Compound, Symmetry, Case, Functional, Remark, Result
GeZnO2, P4mm, -, LDA, -, DOS within ~0.4 eV of EF 0.129 states/eV per atom
Cu2NiTaTi, P4/nmm, -1.2% biaxial strain in the (110) plane, LDA, -, DOS within ~0.2 eV of EF 0.538 states/eV per atom
GeSi6C, Amm2, +1.5% uniaxial strain along [001], PET-MAD-S 1.6 (machine-learned potential), -, average volume per atom 18 A^3/atom
CdAgPS4, I-4, -, HSE06, -, calculated energy gap 3.1 eV
Al2Cu2PtIrHf2, P4mm, -, r2SCAN, -, average volume per atom 16 A^3/atom
In2Ir3Sr, P6/mmm, -, SevenNet-0 (machine-learned potential), -, Voigt–Reuss–Hill shear modulus 31.64 GPa; VRH Young's modulus 87.16 GPa; elastic constant C11 142.0 GPa; elastic constant C12 81.44 GPa; elastic constant C13 107.4 GPa; elastic constant C33 252.3 GPa
AlPd7, I4/mmm, -, EAM (force field), -, average volume per atom 15 A^3/atom
BiAu2Cs4P, Amm2, -, r2SCAN, -, electron effective mass m* 0.50 m₀
Al2PtNi, P4/mmm, on the lattice of RhPtAl2, vdW-DF, -, DOS within ~0.2 eV of EF 0.498 states/eV per atom; ⟨vF⟩ 5.969 10⁵ m/s; max. atomic spin moment ms 0.000 μB
In2MgGeN4, I-42m, -, r2SCAN, -, elastic constant C13 126.8 GPa; elastic constant C33 187.0 GPa; elastic constant C44 107.1 GPa; VRH Poisson's ratio 0.297; longitudinal sound speed in the polycrystalline material 6.448 km/s; isotropic aggregate VS 3.463 km/s
MoW2Ge6, C222, -, PET-OMAD-S (machine-learned potential), -, E_f -0.1 eV per atom
Si6S5, C2/m, -, TM, -, DOS within ~0.4 eV of EF 0.312 states/eV per atom
CoPt2Si, Fmmm, -, PET-OMat-S (machine-learned potential), -, lowest optical phonon frequency at Γ (imaginary shown as negative) 34.19 cm⁻¹
UNaF6, R-3, -, SevenNet-0 (machine-learned potential), doubtful: the cell is unstable against strain in DFT, elastic constant C11 15.83 GPa; elastic constant C12 37.65 GPa; elastic constant C13 10.51 GPa; elastic constant C33 5.57 GPa; elastic constant C44 4.62 GPa
AlV3, P4/mmm, -, r2SCAN, -, elastic constant C13 118.3 GPa; elastic constant C33 251.7 GPa; elastic constant C44 71.61 GPa; VRH Poisson's ratio 0.300; longitudinal sound speed in the polycrystalline material 7.092 km/s; isotropic aggregate VS 3.792 km/s
ordered Sr0.5Ca0.5CuAs, P-3m1, -, r2SCAN, -, lattice constant a 4.207 Å; length of lattice vector c 8.254 Å; volumetric mass density 5.312 g/cm3; nearest-neighbor distance averaged over all atoms 2.678 Å; distance from calcium to the closest atom in its first coordination shell 3.106 Å; maximum first-shell Ca–neighbour separation r_max 3.128 Å